First-principles data

At the PET-OMAD-S (machine-learned potential) level, MgAg2PbS4 (#111) shows a shear modulus (Hill average) of 16.83 GPa, a Young's modulus (Hill average) of 45.83 GPa, an elastic constant C11 of 67.90 GPa, an elastic constant C12 of 48.51 GPa, an elastic constant C13 of 48.30 GPa and an elastic constant C33 of 70.35 GPa.

At the PET-MAD-S 1.6+D3(BJ) (machine-learned potential) level, NaLi2Zr3Rh3Sn3 (#44) (at 6 GPa) shows a lowest optical phonon at the zone centre (negative if imaginary) of 85.02 cm⁻¹.

According to PET-OMAD-S (machine-learned potential), MoZn2Al (#123) has a volume of 14.0 Å³/atom.

According to r2SCAN, Sr5BaO6 (#12) has a mean distance from the Ba site to its 6 nearest neighbours of 2.692 Å.

At the MACE-MPA-0 (machine-learned potential) level, alpha-Ta2C (+0.8% equibiaxial strain in (11-20)) (remark: without LO-TO splitting) shows a top optical phonon of 565 cm-1.

At the PET-OMat-S (machine-learned potential) level, Pb2HgSnSe4 (#166) (remark: without LO-TO splitting) shows a top optical phonon of 141 cm-1.

According to r2SCAN, Pt3Au2Cu (#164) (-1.5% [1-100] uniaxial strain, lateral dimensions fixed) has a lowest optical phonon at the zone centre (negative if imaginary) of 26.93 cm⁻¹.

According to PET-MAD-S 1.6 (machine-learned potential), Ge5C (P21) (+1.5% uniaxial strain along [010]) has a lowest optical phonon at the zone centre (negative if imaginary) of 55.49 cm⁻¹.

According to r2SCAN, LaGd2In (#123) (remark: not the ground state) has an energy of formation of -0.27 eV/atom.

At the BEEF-vdW level, Na2CaCl4 (Cmmm) shows a lowest optical phonon at the zone centre (negative if imaginary) of -73.12 cm⁻¹.

At the r2SCAN level, ordered Ba0.5Ca0.5Se (#194) (remark: without LO-TO splitting) shows a top optical phonon of 244 cm-1.

According to rev-vdW-DF2, MnIr5 (P2/m) has a net moment of 0.30 μB/atom.

At the PBEsol level, HfNbC (R3m) shows a density of states within about 0.2 eV of the Fermi level of 0.642 states/eV per atom, a mean Fermi velocity of 3.907 10⁵ m/s, a shear modulus (Hill average) of 51.98 GPa, a Young's modulus (Hill average) of 142.6 GPa, an elastic constant C11 of 333.8 GPa and an elastic constant C12 of 118.9 GPa.

At the HSE06 level, La3YS8 (#1) shows a theoretical band gap of 2.62 eV.

At the HSE06 level, CuMgAs (#186) shows a shear modulus (Hill average) of 29.32 GPa, a Young's modulus (Hill average) of 75.80 GPa, an elastic constant C11 of 151.2 GPa, an elastic constant C12 of 40.01 GPa, an elastic constant C13 of 25.72 GPa and an elastic constant C33 of 86.38 GPa.

According to r2SCAN+D3(BJ), AsF3 (#33) (remark: doubtful) has a lattice constant a of 6.807 Å, a lattice constant b of 5.064 Å and a lattice constant c of 7.186 Å.

At the r2SCAN level, NbW2B6 (#166) (remark: doubtful: the cell and its end members may not have kept one structure) shows an energy of mixing from NbB2 and WB2 in the P6/mmm structure of -22.52 meV/atom.

According to PET-OMAD-S (machine-learned potential), Mg6IrRh2 (P-3m1) has a volume of 16.5 Å³/atom.

At the PBE0 level, Ga2Al2PAs3 (P3m1) shows a theoretical band gap of 2.49 eV.

At the vdW-DF-C09 level, CsLaTe2 (#160) (remark: doubtful: it includes the strain energy of another functional's geometry) shows an energy of formation of -1.54 eV/atom.

According to HSE06+D3(BJ), MoReS3Te (#156) has a theoretical band gap of 0.00 eV.

According to vdW-DF-cx, Cu2ZnBr4 (#121) has an energy of formation of -0.65 eV/atom.

At the HSE06 level, TiCo2P2 (P-3m1) (remark: without LO-TO splitting) shows a top optical phonon of 431 cm-1.

At the EV93 level, In4GaPAs4 (R3m) (remark: doubtful: the gap is so narrow that the bands may be inverted) shows a hole mass (harmonic mean over directions) of 0.084 m_e.